First-principles data

## a-InGaZnO$_{4}$, O atom (bonded to 1 In, 1 Ga and 1 Zn; to 1 In, 1 Ga and 2 Zn without the defect; 2.38 Å from the defect) at an O vacancy (charge +2; the missing O was bonded to 2 In and 2 Zn; nearest metals Zn at 2.2 Å, In at 2.3 Å, In at 2.4 Å, Zn at 2.5 Å and Zn at 3.4 Å)
r2SCAN meta-GGA results
remark: such values missed their lab check; a learned potential made the glass
¹⁷O NMR quadrupolar coupling parameter C_Q: 5.35 MHz
quadrupole asymmetry parameter η: 0.29